At the r²SCAN with a full core hole level, an O atom (neighbours Ga at 1.84 Å (which has 3 O), Zn at 1.95 Å (4 O), In at 2.16 Å (6 O); 3.06 Å from the defect) at an O vacancy (charge 0; the missing O was bonded to 1 In, 2 Ga and 1 Zn; nearest metals Ga at 1.7 Å, Zn at 1.8 Å, In at 2.4 Å, Ga at 2.5 Å and Ga at 3.4 Å) in InGaZnO4 in a low-density amorphous state at 5.53 g/cm³ (convolved with a 1 eV broadening function, energies calibrated on the observed peak of ZnO) (remark: such values missed their lab check; a learned potential made the glass) shows an O K-edge onset energy (σ = 0.25 Mb) of 531.32 eV, a spectral centroid Ec of the oxygen K-edge absorption in the range 528 to 548 eV of 538.93 eV, a position of the 1st of 4 absorption peaks at the O K edge of 532.8 eV, an energy of the 2nd of 4 peaks in the O K-edge XANES of 535.9 eV, a photon energy at the 3rd of 4 O K-edge absorption maxima of 537.3 eV and a photon energy of the 4th of 4 absorption maxima at the oxygen K edge of 541.9 eV.